Formula; Space group; Case; Theory; Remark; Result
tetragonal zirconia; No. 137; point defect Ar_i; r2SCAN with HSE06 band edges; "a lower state may be missing; the carriers may be the host's own; the host's gap may be too narrow; the carriers probably lie mostly on the host's atoms"; "transition level above valence band (+2/0) 2.12 eV; transition level below conduction band (+2/0) 3.59 eV; transition level above valence band (0/-1) 5.15 eV; transition level below conduction band (0/-1) 0.56 eV"
the reaction Al(Me-amd)* → Al* + Me-amd* on Ni(111); -; Me-amd: N,N'-dimethylacetamidinate; optB88-vdW//rev-vdW-DF2; this method puts whole depositions too far uphill; reaction energy (each species adsorbed separately) 0.87 eV
clean TiN (100) facet; -; "reaction [C5H4N]* + Ru(PhEt)(Et-chd) → [C5H4N]Ru(PhEt)* + Et-chd (Ru(PhEt)(Et-chd) = (1-ethyl-1,4-cyclohexadiene)(ethylbenzene)ruthenium) at a full inhibitor layer of pyridine (bound by pyridine → C5H4N* + ½ H2; 4.5 per nm²), 1.78 nm² supercell"; optB88-vdW//r2SCAN+rVV10; "not checked against measurements; from a constrained structure, not a true saddle; its electronic state is in doubt"; activation barrier (from the adsorbed state) 6.14 eV
gas-phase dissociative electron attachment e⁻ + Rh(NH2)(chd) → Rh(chd) + NH2⁻; -; chd: 1,3-cyclohexadiene; PBE0-D3(BJ)//ωB97X-D3(BJ); not checked against measurements; thermochemical threshold energy at 0 K 2.96 eV
Si(CH3)3–CH3 + HF2⁻(aq) (Si–C cleavage, low-k SiCOH cluster model); -; 3 extra explicit H2O, [etchant] = 1 M, direct route, no adduct; LC-ωPBE-D3(BJ)/SMD//B3LYP-D4; "this method missed its lab check; the change with temperature is unreliable; B3LYP-D4 and ωB97M-V disagree, so the saddle may be misplaced"; log10 of the Eyring rate per bond in s⁻¹ (80 °C, 1 mol/L of etchant) -15.9
silicon; -; point defect Mo_i, M_tot = 1 μ_B at q = +1, M_tot = 0 μ_B at q = 0; hybrid DFT (HSE06); such values missed their lab check; "relaxation energy (charge +1, from the geometry of charge 0) 0.08 eV; Huang Rhys factor (charge +1, from the geometry of charge 0) 3.3; effective phonon energy (charge +1, along the +1/0 configuration coordinate) 25 meV; relaxation energy (charge 0, from the geometry of charge +1) 0.08 eV; Huang Rhys factor (charge 0, from the geometry of charge +1) 3.1; effective phonon energy (charge 0, along the +1/0 configuration coordinate) 27 meV"
gas-phase reaction NH3 + SiH(OSiH3)3 → H2 + Si(NH2)(OSiH3)3; -; "second reactant: a molecular model of a hydride; surface modeled: silica"; ωB97X-D3(BJ); -; "reaction entropy at 298 K and 1 bar -15.2 J/(mol K); zero-point contribution to the reaction enthalpy -18.3 kJ/mol"
bare NiAl(110); -; "C atom (bonded to 2 H and 2 C; one of 2 alike) of intact adsorbed BuSH, coverage 1.08 per nm²"; RPBE ΔSCF on r2SCAN+rVV10 geometries; "its lab check passed, but had no case like this; the hole is probably overscreened in this small cell"; core-level C 1s binding energy (from the Fermi level, calibrated to one measured line) 285.19 eV
bond cleavage in adsorbed SiCl2I yielding SiCl2* + I* on the Mo/Si termination of tetragonal MoSi2(110); -; -; harmonic transition-state theory on r2SCAN+rVV10//rev-vdW-DF2; the same calculation in rev-vdW-DF2 missed its lab check on barriers; "log10 of the forward rate constant in s⁻¹ (200 °C) 12.6; log10 of the forward rate constant in s⁻¹ (300 °C) 12.6; log10 of the forward rate constant in s⁻¹ (400 °C) 12.6; log10 of the backward rate constant in s⁻¹ (300 °C, per site at unit coverages) 12.5"
antipolar o-Hf0.5Zr0.5O2 (211) film (Pbca, freestanding, 4 cation layers thick); -; indices based on a 10.0 × 5.2 × 5.1 Å unit cell, layered Hf/Zr ordering, bare surfaces; r2SCAN+rVV10; "not checked against measurements; the k-mesh can miss a band edge"; "electron affinity (from the bulk band edge, face with the higher vacuum level) 3.03 eV; electron affinity (from the bulk band edge, face with the lower vacuum level) 3.00 eV"
orthorhombic iridium monosilicide; No. 62; -; PBEsol on rescaled r2SCAN geometries; not checked against measurements; bulk ballistic conductance per area at 300 K (along [100]) 0.200 ×10¹⁵ S/m²
Si(001)-(2×1):Cl; -; "reaction SiH4(g) + Cl* → H* + SiH3Cl(g) (exchange with a surface group; the two bonds swap partners) at a surface Ge atom next to Ge, 2.36 nm² surface cell"; RPBE//r2SCAN+rVV10; "not checked against measurements; a higher saddle may lie on the way; other bonds change too; the saddle covers only a later part of the step"; "activation barrier (from the adsorbed state) 2.00 eV; transition-state energy (relative to the separated reactants) 2.07 eV; reverse barrier (from the adsorbed products) 1.38 eV"
hexagonal LaAuCd intermetallic; No. 189; crystal structure from r2SCAN; HSE06 + Boltzmann transport with a constant mean free path; the same calculation in r2SCAN missed its lab check; "apparent carrier density from the size of the mean Hall coefficient at 295 K 3.46 ×10²² cm⁻³; Hall mobility at 295 K per nm of mean free path 1.16 cm²/(V s)"
cubic rhodium silicide; No. 198; freestanding 0.75-nm-diameter nanowire oriented along the [111] direction, 28 atoms/cell, cell formula Rh14Si14; DFT (r2SCAN); "not checked against measurements; partly reconstructed from the ideal cut"; "excess energy over the bulk crystal (0 K) 0.897 eV/atom; excess energy per nominal surface area (0 K) 2.10 J/m²"
Zr–O bond cleavage in Zr(OH)3-OZr(OH)3 (a cluster model of ZrO2) by HBr in aqueous solution; -; via initial addition of the incoming ligand to the metal, 1 M etchant as a preformed complex, 3 added explicit waters; ωB97M-V/C-PCM//B3LYP-D4; "this method missed its lab check; includes the metal's uptake of water; the metal may hold too few waters; forms with a further bridge, which can be much lower, were left out"; "Gibbs energy of the reactant complex relative to the separated reactants (25 °C) -133.0 kJ/mol; Gibbs energy of the first transition state relative to the separated reactants (Zr-Br forms, 25 °C) -113.7 kJ/mol; Gibbs energy of the intermediate relative to the separated reactants (with the bond whole and a new group other than water on the metal, 25 °C) -167.9 kJ/mol; Gibbs energy of the second transition state relative to the separated reactants (Zr-O breaks, 25 °C) -107.6 kJ/mol; Gibbs energy of the product complex relative to the separated reactants (25 °C) -123.6 kJ/mol"
am-InGaZnO4; -; "Ga atom (bonded to 4 O; 3.28 Å from the defect) at interstitial H (charge -1; as H on metal; nearest metals Zn at 1.6 Å, Zn at 1.7 Å, In at 3.2 Å, In at 3.2 Å and Ga at 3.3 Å)"; LAK on r2SCAN geometries; "such values missed their lab check; a learned potential made the glass; usually not the lowest form at this charge"; quadrupole coupling C_Q of ⁷¹Ga -11.1 MHz